According to HSE06, MgGa2SeSTe2 in P1 has a volume per atom of 28 Å³ per atom.

At the vdW-DF2 level, P2Te2S in R-3m shows a bulk modulus K of 28 GPa.

At the SevenNet-0 (machine-learned potential) level, Sn2PbSi5 in P-42m shows a modulus of rigidity (Hill average) of 16.85 GPa, an E_VRH of 46.01 GPa, a C11 of 79.31 GPa, a C12 of 48.87 GPa, a C13 of 47.26 GPa and a C33 of 69.47 GPa.

At the r2SCAN level, YVO4 (yttrium vanadate) in Cmcm shows an E_form of -3.2 eV per atom.

At the PET-OMat-S (machine-learned potential) level, Mg3HgSe2Te2 in P3m1 shows a min. optical phonon freq. at Γ (imag. as negative) of 21.87 1/cm.

According to AM05, Ti2MnB2 in Cmmm (remark: doubtful: it includes the strain energy of another functional's geometry) has an E_form of -0.8 eV per atom.

At the r2SCAN level, HfCu in P4/nmm shows a min. optical phonon freq. at Γ (imag. as negative) of 122.3 1/cm.

According to PBEsol, ScGaAlN3 in I4mm (at a pressure of 10 GPa) has a volume per atom of 9 Å³ per atom.

According to PBEsol, Cd2Hg2S3Se in Amm2 (remark: doubtful: the gap is so narrow that the bands may be crossed or inverted) has a calculated smallest valence-to-conduction band gap at the same k-point of 0.017 eV.

According to rVV10, Zn2P2Se5S in P1 has a modulus of rigidity (Hill average) of 14.88 GPa, an E_VRH of 38.70 GPa, a highest Gamma-point phonon wavenumber of the calculated cell of 501.2 1/cm, an E_mix (ref. ZnPS3 and ZnPSe3, both R-3) of 2.523 meV per atom and a Poisson's ratio from the Hill-averaged bulk and shear moduli of 0.300.

At the PET-OMAD-S (machine-learned potential) level, Cu6InAl in P-6m2 (remark: without LO-TO splitting) shows a highest optical phonon frequency at Γ of 261 1/cm.

At the HISS level, YNiHgSi2 in I-4m2 shows a min. optical phonon freq. at Γ (imag. as negative) of 83.18 1/cm.

At the PBEsol+D3(BJ) level, Li6NI3 in P-3m1 shows a calculated Eg of 1.9 eV.

At the HSE06 level, Ag2HgGeSe3Te in Cm (at 3 GPa) shows a volume per atom of 26 Å³ per atom.

At the PBEsol level, TaRhIr2 in P4/mmm shows a bulk modulus K of 338 GPa.

According to PBEsol, Na3LiSr2O4 in Cm (+1% biaxial strain in the (100) plane) has a total (electronic + ionic) dielectric constant of 13.

According to TM, TlPS2Se2 in C2 has a calculated smallest valence-to-conduction band gap at the same k-point of 1.003 eV.

At the r2SCAN level, YAgSn2S4 in P2/m (uniaxial strain ε = +1% along [001]) shows a longest Y–neighbour distance in the first coordination sphere of 2.773 Å and an average lateral strain of -0.347 %.

At the r2SCAN level, In5GaAl2O12 in P1 (+2% biaxial strain parallel to (100)) shows a strain along the (100) plane normal of -1.935 %.

According to r2SCAN, Ag3Au3TaNbS8 in C222 has an average electron effective mass of 0.37 m0.

According to r2SCAN, In3Cr2NiO6 in C2/m (remark: not the ground state) has a mean Cr–neighbor distance (6 nearest neighbors) of 1.980 Å and a mean Ni–neighbor distance (6 nearest neighbors) of 2.036 Å.

At the PBEsol level, Na4KI5 in Immm shows a bulk modulus K of 16 GPa.

At the DD-RSH-CAM level, NaLuAs2O7 in C2 shows a calculated Eg of 8.2 eV.

According to PBEsol, SrCaRu4P4 in Cmmm has a volume per atom of 17 Å³ per atom.